orthorhombic La2Au3AgAl4 in C222, #21, In at the Al position (site 2 of 3), 1 out of 12
functional: hybrid DFT (HSE06)
energy of substitution: 0.46 eV